Calculated properties

r2SCAN+rVV10 gives the (10-17) surface of Y2PtSe (R-3m) an E_surf of 1.1 J/m². r2SCAN meta-GGA predicts that Nb5Mo5Si6 (#8) has a mean formation energy of a set of vacancies of 2.07 eV. r2SCAN meta-GGA predicts that YAs15O24 (#6) has a formation energy from the elements of -1.4 eV atom⁻¹. RPBE gives Pr3Cu4Si4(121) surface (#71) an adsorption energy of atomic hydrogen at the GGA-RPBE level of -0.398 eV. r2SCAN meta-GGA predicts that Ca3Ga4 (Immm) has a formation energy from the elements of -0.6 eV atom⁻¹. r2SCAN+rVV10 predicts that the (310) surface of MgZn4Se5 (I-4) has an E_surf of 0.7 J/m². r2SCAN+rVV10 gives Ta3Sb5O15 (#30) a formation energy from the elements of -2.2 eV atom⁻¹. r2SCAN meta-GGA predicts that Ti3GaO (Pm-3m) has a formation energy from the elements of -1.3 eV atom⁻¹. r2SCAN meta-GGA gives Ti5B6 (Cmmm) a shear modulus of elasticity of 218 GPa and a modulus of elasticity of 495 GPa. r2SCAN meta-GGA predicts that SrCdGeS4 (Ama2) has a ρ_calc of 3.83 g cm⁻³, a decomposition energy (negative if stable) of -31 meV per atom and a crystal binding energy relative to isolated atoms of 3.80 eV atom⁻¹. In experiments on it, the density is 3.908 g/cm³ (orthorhombic, calculated from lattice parameters). r2SCAN meta-GGA predicts that Mn5Pd10In4Sb (#166) has a ρ_calc of 9.79 g cm⁻³, a decomposition energy (negative if stable) of 12 meV per atom, a crystal binding energy relative to isolated atoms of 4.01 eV atom⁻¹ and a DOS at the Fermi level of 0.40 per eV per atom. RPBE against the same mixture relaxed again predicts that orthorhombic lutetium tungstate (compare: mixture) has a RPBE energy relative to the mixture of competing phases of -165 meV per atom. r2SCAN meta-GGA predicts that Mn (Im-3m) (no spin) has a theoretical energy gap of 0.0 eV. When Mn (β, P4132) is measured, the band gap is 0 eV (metallic, no gap). HSE06 hybrid DFT predicts that AuIrTe4 (#10) has a theoretical energy gap of 0.0 eV. r2SCAN meta-GGA predicts that pseudowollastonite-type strontium metasilicate(10-1) surface has an electron affinity χ from a semilocal functional of 1.87 eV and an ionisation potential from a semi-local functional of 7.20 eV. the study of doping limits (r2SCAN, against HSE06's band edges) predicts that c-boron nitride has an E_CBM − E_pin for n-type doping of 0.08 eV and a p-type doping limit above the VBM of -0.36 eV.